First-principles data

| formula | system | method | remark | result |
|---|---|---|---|---|
| amorphous In-Ga-Zn oxide (In:Ga:Zn = 2:1:1) | 14 O atoms (those within 4 Å of the defect) at an O vacancy holding one H (charge -1; as H on metal; the missing O was bonded to 3 In and 1 Zn; nearest metals In at 2.0 Å, In at 2.1 Å, Zn at 2.3 Å, In at 2.5 Å and Zn at 3.3 Å) | r²SCAN | not checked against measurements; a learned potential made the glass; it may ionize in a larger cell; metals trap two of the electrons, and in HSE06 such forms are almost never as stable as charge +1; includes a lasting rearrangement of the glass; without the cell's charged background, about 0.2 eV higher per unit of positive charge | average O 1s XPS binding-energy shift (initial-state approximation, referenced to the same atoms without the defect) -0.15 eV |
| wz-Al₀.₈₃Sc₀.₁₇N containing compensating V_cation (2.08% of cation sites) and V_N (2.08% of N sites) | zero pressure, single Al₃₉Sc₈N₄₇ SQS realization, uniform (no nucleation or domain walls) switching through the layered hexagonal structure | r2SCAN+rVV10 | - | volume per cation site at the transition state 20.77 Å3; (c/a)_TS 1.295; computed band gap (at the transition state) 1.54 eV |
| Al₂O₃ (amorphous, 7.2 surface OH per nm²) | Cl atom (bonded to Ge; Cl-Ge 2.13 Å; one of 3 alike) of intact adsorbed GeCl4, surface concentration Γ = 0.90 nm⁻² | r2SCAN ΔSCF on r2SCAN+rVV10 geometries | not checked against measurements; one small patch, and a learned potential made the glass; the surface is metastable, as it has a lower form; a bond of the surface opens | E_B(Cl 2p3/2) − E_B(Cl 2p3/2, Cl bonded to Ge in GeCl₄ gas) -1.99 eV; initial-state component of the Cl 2p3/2 binding energy shift with respect to Cl bound to Ge in gaseous GeCl₄ -1.18 eV; final-state contribution to the Cl 2p3/2 core-level shift relative to Cl bonded to Ge in gas-phase GeCl₄ -0.81 eV |
| V_O point defect at the 180° DW on (010) in o-Hf₀.₅Zr₀.₅O₂ (Pca2_1) | with the tetragonal pattern reversed and the polar layers in register, which is locally Pbca, cations ordered in planes that alternate along c, at +1% biaxial strain across the polar axis, charge +2, defect at (0.25, 0.75, 0.25) of the non-polar parent's cell, 3-fold O site, one defect per 53 Å² of wall | HSE06 on r2SCAN+rVV10 geometries | not checked against measurements; uncorrected for its images' field, which can attract the wall | E_bind (defect–wall, positive when attractive) -0.001 eV; unsigned energy difference of the defect between the two domains 0.000 eV |
| gas-phase reaction CoF2 + H2 → CoHF + HF | - | ωB97M-V//PBE0-D3(BJ) | not checked against measurements; the saddle lies below the separated products; oxidative addition wasn't searched | enthalpy of activation at 298 K (one step, relative to separated reactants) 92.5 kJ/mol; Gibbs free energy of activation at 298 K and 1 bar (one step, relative to separated reactants) 119 kJ/mol; Gibbs free energy of activation at 500 K and 1 bar (one step, relative to separated reactants) 138 kJ/mol; Gibbs free energy of activation at 700 K and 1 bar (one step, relative to separated reactants) 159 kJ/mol |
| bare Ir(111) | Cl atom (bonded to 3 Ir of the surface) of adsorbed atomic Cl, coverage 0.98 per nm² | r2SCAN on r2SCAN+rVV10 geometries | - | Bader charge on Cl in the ground state -0.35 e; q_Bader(Cl) with the core hole (hole charge included) 0.01 e; change in adsorbate Bader electron population from the ground state to the core-hole state (overestimates electron transfer) 0.64 |
| amorphous In-Ga-Zn oxide (In:Ga:Zn = 1:3:2) | O atom (bonded to 1 In, 2 Ga and 1 Zn at 1.91 to 2.33 Å), defect-free, quenched sample 1 | r²SCAN | such values missed their lab check; a learned potential made the glass; the sign means little, as η is near 1 | oxygen-17 quadrupolar coupling C_Q 1.93 MHz; η_Q 0.94 |
| otherwise hydrogen-terminated Si(110) surface | reaction Si3H8(g) → Si3H7* + H* (dissociative adsorption) at two bonded surface atoms (bare Si and bare Si), slab area 1.25 nm² per cell | r2SCAN+rVV10 | - | Si-Si distance at the transition state (a bond that the reaction forms) 2.81 Å; saddle-point distance R(H···Si) of the bond formed in the reaction 1.58 Å; saddle-point distance R(Si···H) of the bond broken in the reaction 1.78 Å |